Ca3Ni4In4, (001) film, film thickness ~8 Å, plane indexed on the ordered lattice, Tl replacing the outermost In atoms
functional: LDA
density of states within about 0.2 eV of the Fermi energy: 0.762 states/eV per atom